Simulation summary

Task: estimate the r2SCAN+U and HSE06 result for ferropseudobrookite (iron dititanate).
Answer: static relative permittivity 23

Q: What does DFT (r2SCAN) give for trigonal YCuZnAs2 in P3m1, #156?
A: The ε_inf is 16.9, the ionic contribution to the dielectric constant is 10.0, the refractive index is 4.12, the optical anisotropy Δn is 0.129, the sub-bandgap reflectance is 0.371 and the optical polarizability is 19.6 Å³ per formula unit.